[TPSS] Fe2GePY (space group I4mm), -2.4% uniaxial deformation along [110]: computed electronic band gap = 0.00 eV
[rMS-RPBEl] VMo2Mn6Si3 (space group C2/m): mean density of states in a window of roughly ±0.4 eV centred on EF = 0.713 states/eV per atom
[hybrid DFT (HSE06)] strontium tin oxide (space group Imma), +2% isotropic strain within the (100) plane: computed electronic band gap = 3.10 eV [expt.: SrSnO3 (Pnma): optical gap 3.88 eV (298 K, direct allowed, undoped sample, UV-visible absorption)]
[PET-OMat-S (machine-learned potential)] YRu3AlBi (space group P-6m2) (remark: without LO-TO splitting): highest phonon wavenumber at q = 0 (without LO–TO splitting) = 389 cm⁻¹
[CHGNet 0.3.0 (machine-learned potential)] CoV intermetallic (space group Pm-3m), +0.5% uniaxial deformation along [110]: atomic volume = 12.1 A^3/atom
[PET-OMat-S (machine-learned potential)] LaZn2GaAl intermetallic (space group Imm2), 4 GPa: atomic volume = 19.1 A^3/atom
[HSE06+BSE] yttrium lithium oxide (YLiO2) (space group P63/mmc): optical transition energy (median) = 7.446 eV
[TASK] AtBr2Cl (space group Cmc21): harmonic mean of the directional hole effective masses = 1.696 m₀
[PBE+U] sodium vanadium manganese oxide (Na3V2MnO6) (space group P-1): lattice parameter a = 3.026 Å, unit-cell parameter b = 6.469 Å, lattice constant c = 7.227 Å
[r2SCAN+D3(BJ)] Hf2Se7TeZr2 (space group Cm), 3 GPa: longest center-to-vertex distance in the Zr coordination polyhedron = 2.865 Å, (V − V0)/V0 = -7.484 %
[SevenNet-l3i5+D3(BJ) (machine-learned potential)] AgO5Se2 (space group C2/c), -1.5% isotropic strain within the (001) plane: atomic volume = 15.4 A^3/atom
[CHGNet 0.3.0 (machine-learned potential)] Ba3O3S4Ta2 (space group P63) (remark: without LO-TO splitting): highest phonon wavenumber at q = 0 (without LO–TO splitting) = 741 cm⁻¹
[HISS] Y3PdIn5 intermetallic (space group P-62m), +1.5% uniaxial deformation along [1-100]: mean density of states in a window of roughly ±0.2 eV centred on EF = 0.237 states/eV per atom, energy relative to the unstrained structure = 1.821 meV per atom, σ (uniaxial, tension positive) = 1.631 GPa
[rSCAN] indium gallium scandium antimonide (In4GaScSb6) (space group Pmm2): electron effective mass m* = 0.07 m₀
[HSE06+D3(BJ)] ILiO2 (space group P42/ncm): computed minimum direct band gap = 2.064 eV
[rVV10] C7H9NO2Se (space group P1), +1.2% uniaxial strain along [001] (remark: doubtful: the cell isn't fully relaxed): atomic volume = 9.9 A^3/atom
[DFT (r2SCAN)] silver copper chloride (AgCu2Cl4) (space group P-42m), 1 GPa: lattice parameter a = 5.170 Å, lattice constant c = 5.909 Å, calculated density = 3.961 g/cm^3, avg. NN distance rNN = 2.309 Å
[rev-vdW-DF2] Ti4S2Se5Te (space group P3m1), on the lattice of Zr4S2Se5Te: optical reflectivity at a wavelength of 589 nm = 36.66 %, n at 589 nm = 2.614, imaginary refractive index (589 nm) = 1.857, n at 193 nm = 1.308, imaginary refractive index (193 nm) = 1.121
[hybrid DFT (HSE06)] Mg5Ni6Al intermetallic (space group Immm): atomic volume = 13.4 A^3/atom
[DFT (r2SCAN)] PtNi4Al5 intermetallic (space group P4/m): mean density of states in a window of roughly ±0.2 eV centred on EF = 0.387 states/eV per atom
[PET-OMat-S (machine-learned potential)] S2Se2Sr5Te (space group Immm): frequency of the lowest Γ-point optical mode (negative values denote imaginary frequencies) = 56.17 cm⁻¹
[PET-OMat-S+D3(BJ) (machine-learned potential)] chalcopyrite zinc silicon diarsenide (space group I-42d), -1.2% isotropic strain within the (110) plane: atomic volume = 21.0 A^3/atom
[revTPSS] hafnium zirconate (space group I41/a) (remark: doubtful: it includes the strain energy of another functional's geometry): energy difference ΔE with respect to the I41/amd phase = -24.70 meV per atom
[hybrid DFT (HSE06)] AsF5Fr2O (space group I4mm) (remark: doubtful: two programs disagree under PBEsol): minimum first-shell coordination distance d_min of As = 1.655 Å
[DFT (LDA)] CClN (space group R3m): bulk modulus K = 15 GPa
[DFT (LDA)] zirconium orthogermanate (space group Cmmm): frequency of the lowest Γ-point optical mode (negative values denote imaginary frequencies) = 98.43 cm⁻¹
[DFT (PBEsol)] copper indium aluminum oxide (CuIn4AlO8) (space group F-43m): enthalpy of formation = -1.62 eV/atom
[DFT (PBEsol)] GdNiPb2 (space group P4/nmm): mean density of states in a window of roughly ±0.2 eV centred on EF = 0.707 states/eV per atom, spin polarisation of the electronic states near the Fermi level = -14.45 %, highest spin magnetic moment among all atomic sites = 6.806 Bohr magnetons
[PET-OMAD-S (machine-learned potential)] Hf3N8Si3 (space group R3), +1.5% isotropic strain within the (0001) plane: energy relative to the unstrained structure = 3.681 meV per atom, mean in-plane normal stress in the tension-positive convention = 3.353 GPa
[optB88-vdW] titanium molybdenum nitride (TiMoN2) (space group P4/mmm): enthalpy of formation = -1.36 eV/atom
[PBEsol+DMFT] manganese lead oxide (MnPb3O8) (space group R-3m): largest local d moment surviving at long times in the paramagnet = 3.036 Bohr magnetons, largest instantaneous d-electron local moment = 3.248 Bohr magnetons
[HSE06+D3] RnF3 (space group P21/c): average Rn-site bond length (first coordination sphere) = 2.034 Å